Simulation summary

crystal  case  functional  remark  result
bare Mo(110) surface  reaction MoO2Cl2 → MoOCl2* + O* at a full inhibitor layer of pivalic acid (bound by tBuCOOH → C5H9O* + O* + ½ H2; 2.6 per nm²), 1.54 nm² supercell  optB88-vdW//r2SCAN+rVV10  not checked against measurements; from a constrained structure, not a true saddle; the inhibitors move aside, over an unknown barrier; the top may be a constrained point on the way into the layer  transition-state energy (relative to the separated reactants) -0.14 eV; shift of the transition-state energy by the inhibitor (inhibited less uninhibited surface, each at its best site) 4.49 eV
NH2/NH-terminated amorphous Si3N4 (4.3 NH2/nm², 4.3 NH/nm²)  reaction N-H* + HfI4 → N-HfI3* + HI at a full inhibitor layer of acetic acid (bound by AcOH + NH2* → C2H3O2* + NH3; 4.3 per nm²), 1.16 nm² supercell  optB88-vdW//r2SCAN+rVV10  not checked against measurements; its edge-sharing tetrahedra may be unusually reactive; one patch of a glass that a learned potential made; the slab has a lower form  transition-state energy (relative to the separated reactants) 0.38 eV; activation barrier (from the adsorbed state) 1.71 eV; shift of the transition-state energy by the inhibitor (inhibited less uninhibited surface, each at its best site) 1.70 eV; reaction energy (from the separated reactants to the adsorbed products) -0.20 eV; reaction energy (from the separated reactants to the separated products) -0.13 eV
bare W(110) surface  reaction [C6H13S]* + Mo(CO)6 → [C6H13S]Mo(CO)5* + CO at a full inhibitor layer of hexanethiol (bound by HexSH → C6H13S* + ½ H2; 6.1 per nm²), 1.48 nm² supercell  rev-vdW-DF2//r2SCAN+rVV10  not checked against measurements; a higher saddle may lie on the way; from a constrained structure, not a true saddle; the top may be a constrained point on the way into the layer  transition-state energy (relative to the separated reactants) 2.64 eV
amorphous SiO2 with 4.1 OH per nm²  reaction Ru(tmm)(CO)3 → Ru(tmm)(CO)2* + CO (Ru(tmm)(CO)3 = tricarbonyl(trimethylenemethane)ruthenium) at a full inhibitor layer of acetic acid (bound by AcOH + OH* → C2H3O2* + H2O; 3.4 per nm²), 1.45 nm² cell  r2SCAN+rVV10  not checked against measurements; from a constrained structure, not a true saddle; one patch of a glass that a learned potential made; the constraint may raise the top; the slab has a lower form  transition-state energy (relative to the separated reactants) 1.48 eV; activation barrier (from the adsorbed state) 2.09 eV; shift of the transition-state energy by the inhibitor (inhibited less uninhibited surface, each at its best site) 0.44 eV
amorphous HfO2 with 6.7×10¹⁴ OH/cm²  reaction [C2H3O2]* + HfCp2Cl2 → Cl* + [C2H3O2]Hf(C5H5)2Cl* (HfCp2Cl2 = dichlorobis(cyclopentadienyl)hafnium) at a full inhibitor layer of acetic acid (bound by AcOH + OH* → C2H3O2* + H2O; 6.7 per nm²), less one molecule per cell,, 1.19 nm² supercell  HSE06-D3(BJ)//r2SCAN+rVV10  not checked against measurements; an unconfirmed saddle; one patch of a glass that a learned potential made  transition-state energy (relative to the separated reactants) 0.58 eV; activation barrier (from the adsorbed state) 1.40 eV
bare Ru(0001) surface  reaction HfI4 → HfI3* + I* at a full inhibitor layer of butylphosphonic acid (bound by BuPO3H2 → PC4H10O3* + ½ H2; 5.7 per nm²), 1.57 nm² supercell  r2SCAN+rVV10  not checked against measurements; from a constrained structure, not a true saddle; the inhibitors move aside, over an unknown barrier; the reference layer relaxed to a lower form  transition-state energy (relative to the separated reactants) 5.85 eV; activation barrier (from the adsorbed state) 6.37 eV; shift of the transition-state energy by the inhibitor (inhibited less uninhibited surface, each at its best site) 11.42 eV
model native oxide of Mo: a-MoO3, 4.1 OH nm⁻²  reaction Ru(EtCp)2 → C14H17Ru* + H* (by C-H scission; Ru(EtCp)2 = bis(ethylcyclopentadienyl)ruthenium), 1.46 nm² supercell  optB88-vdW//r2SCAN+rVV10  r2SCAN+rVV10 missed its lab check on barriers; a lower path may exist; one patch of a glass that a learned potential made  transition-state energy (relative to the separated reactants) -0.12 eV
bare Co(0001) surface  reaction Ru(EtCp)2 → Ru(EtCp)* + EtCp* (Ru(EtCp)2 = bis(ethylcyclopentadienyl)ruthenium) at a full inhibitor layer of acetic acid (bound by AcOH → C2H3O2* + ½ H2; 6.8 per nm²), less one molecule per cell,, 1.47 nm² supercell  rev-vdW-DF2//r2SCAN+rVV10  not checked against measurements; from a constrained structure, not a true saddle; the inhibitors move aside, over an unknown barrier  transition-state energy (relative to the separated reactants) 4.08 eV; activation barrier (from the adsorbed state) 4.93 eV; shift of the transition-state energy by the inhibitor (inhibited less uninhibited surface, each at its best site) 4.46 eV
amorphous Al2O3 with 7.2×10¹⁴ OH/cm²  reaction Mo(CO)6 → Mo(CO)5* + CO at a full inhibitor layer of iodoethane (bound by EtI + H* → C2H5* + HI; 4.5 per nm²), less one molecule per cell,, 1.11 nm² supercell  HSE06-D3(BJ)//r2SCAN+rVV10  not checked against measurements; an unconfirmed saddle; one patch of a glass that a learned potential made; the slab has a lower form  transition-state energy (relative to the separated reactants) 0.75 eV; activation barrier (from the adsorbed state) 1.37 eV
amorphous Ta2O5 with 4.7×10¹⁴ OH/cm²  reaction O-H* + Ru(EtCp)2 → O-Ru(EtCp)* + EtCpH (Ru(EtCp)2 = bis(ethylcyclopentadienyl)ruthenium) at a full inhibitor layer of butylphosphonic acid (bound by BuPO3H2 + OH* → PC4H10O3* + H2O; 4.7 per nm²), less one molecule per cell,, 1.27 nm² supercell  optB88-vdW//r2SCAN+rVV10  not checked against measurements; from a constrained structure, not a true saddle; one patch of a glass that a learned potential made; the reference layer relaxed to a lower form; the slab has a lower form  transition-state energy (relative to the separated reactants) 2.09 eV; activation barrier (from the adsorbed state) 3.10 eV; shift of the transition-state energy by the inhibitor (inhibited less uninhibited surface, each at its best site) 2.24 eV
bare TiN(100) slab  reaction [C5H4N]* + MoF6 → F* + [C5H4N]MoF5* at a full inhibitor layer of pyridine (bound by pyridine → C5H4N* + ½ H2; 4.5 per nm²), 1.78 nm² supercell  rev-vdW-DF2//r2SCAN+rVV10  not checked against measurements; from a constrained structure, not a true saddle; the top may be a constrained point on the way into the layer  transition-state energy (relative to the separated reactants) 0.87 eV
H-free amorphous silicon oxycarbide with 9 at.% C (Si42C10O64 model)  reaction Si-C + H2 → Si-H + H-C of one molecule with one Si-C bond, for cleavage of one typical Si–C bond of length 1.89 Å, Si center bound to 3 O and 1 C, departing C bound to 4 Si, angles at C of 107°, 114° and 117° to the bond  r2SCAN+rVV10  barely checked against measurements; the glass is a bond-switching model; other bonds change too; probably about 0.2 eV too low, to judge by coupled cluster on molecules  transition-state energy (relative to the free gas and the empty glass) 3.11 eV; activation barrier (from the molecule's lowest state beside the bond) 3.24 eV
bare Cu(111) surface  reaction [C4H9S]* + Si2Cl6 → Cl* + [C4H9S]Si(SiCl3)Cl2 at a full inhibitor layer of butanethiol (bound by BuSH → C4H9S* + ½ H2; 6.1 per nm²), less one molecule per cell,, 1.48 nm² supercell  optB88-vdW//r2SCAN+rVV10  not checked against measurements  transition-state energy (relative to the separated reactants) 1.35 eV; activation barrier (from the adsorbed state) 2.16 eV; reaction energy (from the separated reactants to the adsorbed products) -0.25 eV; reaction energy (from the separated reactants to the separated products) 0.55 eV
Si(100)-(2×1):H with one H per dimer atom  reaction [C4H9O3P]H* + MoO2Cl2 → [C4H9O3P]MoO2Cl* + HCl at a full inhibitor layer of butylphosphonic acid (bound by BuPO3H2 + H* → PC4H10O3* + H2; 5.1 per nm²), 1.18 nm² supercell  rev-vdW-DF2//r2SCAN+rVV10  not checked against measurements; from a constrained structure, not a true saddle; the products lie above the transition state  transition-state energy (relative to the separated reactants) 1.17 eV